B2GP-PLYP-D3(BJ)//ωB97X-D3(BJ) gives the gas-phase ion-pair formation e⁻ + Si(O)Me → SiMe⁺ + O⁻ + e⁻ (remark: not checked against measurements) a thermochemical threshold energy at 0 K of 11.70 eV.
ωB97M-V//ωB97X-D3(BJ) predicts that the gas-phase reaction e + SeO<sub>2</sub>(OH)<sub>2</sub> → SeO(OH)<sub>2</sub> + O⁺ + 2e (remark: not checked against measurements) has a thermochemical threshold energy at 0 K of 16.18 eV.
PBE0-D3(BJ)//ωB97X-D3(BJ) gives the gas-phase dissociative ionization e⁻ + SnMe3(OiPr) → SnMe3 + OiPr⁺ (rearranged) + 2 e⁻ (remark: not checked against measurements) a thermochemical threshold energy at 0 K of 9.04 eV.
PBE0-D3(BJ)//ωB97X-D3(BJ) predicts that the gas-phase dissociative ionization e⁻ + WF5(OEt) → WF5 + OEt⁺ (rearranged) + 2 e⁻ (remark: not checked against measurements) has a thermochemical threshold energy at 0 K of 10.19 eV.
r²SCAN-D4//ωB97X-D3(BJ) predicts that Cl atom elimination from BiCl<sub>3</sub> upon gas-phase electron capture to leave the BiCl<sub>2</sub>⁻ anion (remark: not checked against measurements) has a thermochemical threshold energy at 0 K of 0.73 eV.
B2GP-PLYP-D3(BJ)//ωB97X-D3(BJ) predicts that the gas-phase reaction e + TiHCl → TiH + Cl⁺ + 2e (remark: not checked against measurements) has a thermochemical threshold energy at 0 K of 17.81 eV.
B2GP-PLYP-D3(BJ)//ωB97X-D3(BJ) predicts that the gas-phase dissociative ionization e⁻ + Cu(OMe) → Cu⁺ + OCH3 + 2 e⁻ (remark: not checked against measurements) has a thermochemical threshold energy at 0 K of 10.33 eV.
ωB97M-V//ωB97X-D3(BJ) gives the gas-phase reaction e + CuCl(NH<sub>2</sub>) → Cu(NH<sub>2</sub>) + Cl⁺ + 2e (remark: not checked against measurements; the double hybrid and the other functionals disagree) a thermochemical threshold energy at 0 K of 16.48 eV.
r²SCAN-D4//ωB97X-D3(BJ) gives the gas-phase dissociative electron attachment e⁻ + YMeCl2 → YMeCl + Cl⁻ (remark: not checked against measurements) a thermochemical threshold energy at 0 K of 1.75 eV.
CCSD(T)//ωB97X-D3(BJ) gives the dissociative attachment process e + WOS<sub>2</sub> → O⁻ + WS<sub>2</sub> in the gas phase (remark: not checked against measurements; some of this molecule's thresholds have a large triples correction; a ground state's spin is unsure) a thermochemical threshold energy at 0 K of 5.19 eV.
r²SCAN-D4//ωB97X-D3(BJ) gives the gas-phase dissociative ionization e⁻ + As(OMe)2 → As(OMe) + OCH3⁺ (rearranged) + 2 e⁻ (remark: not checked against measurements) a thermochemical threshold energy at 0 K of 10.31 eV.
B2GP-PLYP-D3(BJ)//ωB97X-D3(BJ) predicts that the dissociative attachment process e + IrHF<sub>2</sub> → H⁻ + IrF<sub>2</sub> in the gas phase (remark: not checked against measurements) has a thermochemical threshold energy at 0 K of 2.21 eV.
B2GP-PLYP-D3(BJ)//ωB97X-D3(BJ) predicts that the gas-phase dissociative ionization e⁻ + MoCp2H → MoCpH + Cp⁺ + 2 e⁻ (remark: not checked against measurements; a ground state's spin is unsure) has a thermochemical threshold energy at 0 K of 13.42 eV.
ωB97M-V//ωB97X-D3(BJ) predicts that the gas-phase dissociative ionization e⁻ + Ni(CO)(PH3) → Ni(PH3)⁺ + CO + 2 e⁻ (remark: not checked against measurements; unsure, as CCSD(T) disagrees) has a thermochemical threshold energy at 0 K of 7.87 eV.
CCSD(T)//ωB97X-D3(BJ) predicts that dissociative electron attachment to gas-phase IrOCl3 yielding O⁻ and IrCl3 (remark: not checked against measurements; some of this molecule's thresholds have a large triples correction) has a thermochemical threshold energy at 0 K of 2.57 eV.
ωB97M-V//ωB97X-D3(BJ) gives the gas-phase dissociative ionization e⁻ + CuCp(OH2) → Cu(OH2) + Cp⁺ + 2 e⁻ (remark: not checked against measurements) a thermochemical threshold energy at 0 K of 11.33 eV.
ωB97M-V//ωB97X-D3(BJ) predicts that the gas-phase reaction e + PH<sub>2</sub>I → PHI + H⁺ + 2e (remark: not checked against measurements) has a thermochemical threshold energy at 0 K of 16.74 eV.
B2GP-PLYP-D3(BJ)//ωB97X-D3(BJ) gives the gas-phase dissociative electron attachment e⁻ + HOCO → CO2⁻ + H (parent molecule: hydroxyformyl radical) (remark: not checked against measurements) a thermochemical threshold energy at 0 K of 0.42 eV.
r²SCAN-D4//ωB97X-D3(BJ) gives the gas-phase dissociative ionization e⁻ + NiH(dmap) → Ni(dmap)⁺ + H + 2 e⁻ (dmap: 1-dimethylamino-2-propoxo) (remark: not checked against measurements) a thermochemical threshold energy at 0 K of 9.17 eV.
B2GP-PLYP-D3(BJ)//ωB97X-D3(BJ) gives the gas-phase dissociative electron attachment e⁻ + SiH2(PMe3) → SiH2⁻ + PMe3 (remark: not checked against measurements) a thermochemical threshold energy at 0 K of 0.67 eV.
CCSD(T)//ωB97X-D3(BJ) gives the gas-phase reaction e + SbHF<sub>2</sub> → SbF<sub>2</sub> + H⁺ + 2e (remark: not checked against measurements) a thermochemical threshold energy at 0 K of 16.32 eV.
CCSD(T)//ωB97X-D3(BJ) predicts that the dissociative attachment process e + SnHI<sub>2</sub> → H⁻ + SnI<sub>2</sub> in the gas phase (remark: not checked against measurements) has a thermochemical threshold energy at 0 K of 0.47 eV.
r²SCAN-D4//ωB97X-D3(BJ) predicts that the gas-phase ion-pair formation e⁻ + WClBr3 → WClBr2⁺ + Br⁻ + e⁻ (remark: not checked against measurements; a ground state's spin is unsure) has a thermochemical threshold energy at 0 K of 8.02 eV.
r²SCAN-D4//ωB97X-D3(BJ) gives the gas-phase ion-pair formation e⁻ + BMe3(PH3) → BMe2(PH3)⁺ + CH3⁻ + e⁻ (remark: not checked against measurements) a thermochemical threshold energy at 0 K of 8.99 eV.